DFT results

| Crystal | Space group | Theory | Remark | Total energy with respect to the Pmmn structure [meV per atom] |
|---|---|---|---|---|
| HfZrO4 | I41/a | optB88-vdW | doubtful: it includes the strain energy of another functional's geometry | 0.89 |
| Ni₃Sb | Pm-3m, No. 221 | MACE-MPA-0 (machine-learned potential) | - | 7.31 |
| tantala | Pbam, No. 55 | optB88-vdW | doubtful: it includes the strain energy of another functional's geometry | 116.5 |
| copper(II) telluride | P6₃/mmc, No. 194 | MACE-MPA-0 (machine-learned potential) | doubtful: it includes the strain energy of another functional's geometry | 99.15 |
| MgZnO₂ | R-3m, No. 166 | WC | doubtful: it includes the strain energy of another functional's geometry | 4.09 |